According to HSE06, a Si_Al-Li_Al pair in 2H-AlN (charge 0, spin 1/2, about C1 symmetry, nucleus: Li with 4 N at 1.93 to 2.36 Å, part of the defect, 2.36 Å from the atom with the most spin) has an isotropic HFCC of ⁷Li of -7.30 MHz, a ⁷Li dipolar hyperfine coupling T (A∥ = a_iso + 2T) of 2.65 MHz, a ⁷Li quadrupolar coupling constant CQ of -0.39 MHz, an EFG asymmetry parameter η of 0.21, an atomic spin population (Voronoi partitioning) of 0.020 electrons and a s-orbital spin population in the atom's PAW sphere of -0.001 electrons.
At the r2SCAN on HSE06 geometries level, Li on Ga's site in beta-Ga2O3 (C2/m) (charge -1, spin 1/2, on the Ga site with 4 O at a mean 1.84 Å, about Cs symmetry, nucleus: Li with 4 O at 1.83 to 2.03 Å, part of the defect, 2.03 Å from the atom with the most spin) shows an isotropic HFCC of ⁷Li of -3.67 MHz, a ⁷Li dipolar hyperfine coupling T (A∥ = a_iso + 2T) of 2.54 MHz, a ⁷Li quadrupolar coupling constant CQ of -0.15 MHz and an atomic spin population (Voronoi partitioning) of -0.003 electrons.
At the PBEsol on HSE06 geometries level, a Li_i-Cd_Ga pair in wurtzite GaN (P6_3mc) (charge +1, spin 1/2, about Cs symmetry, nucleus: Li with 3 N at 1.97 Å, 5 Ga at 2.34 to 2.41 Å and 1 Cd at 2.40 Å, part of the defect, 3.95 Å from the atom with the most spin) shows an isotropic HFCC of ⁷Li of -0.23 MHz, a ⁷Li dipolar hyperfine coupling T (A∥ = a_iso + 2T) of 0.10 MHz, a ⁷Li quadrupolar coupling constant CQ of -0.20 MHz and an atomic spin population (Voronoi partitioning) of 0.000 electrons.
According to DD-PBE0 on HSE06 geometries, a Li_i-Al_Si pair in low quartz (SiO2) (charge -1, spin 1/2, about C1 symmetry, nucleus: Li with 4 O at 1.83 to 1.96 Å, 1 Al at 2.56 Å and 1 Si at 2.62 Å, part of the defect, 3.45 Å from the atom with the most spin) (remark: this charge is never the stable one) has an isotropic HFCC of ⁷Li of 10.5 MHz, a ⁷Li dipolar hyperfine coupling T (A∥ = a_iso + 2T) of 1.59 MHz, a ⁷Li quadrupolar coupling constant CQ of 0.07 MHz and an atomic spin population (Voronoi partitioning) of 0.014 electrons.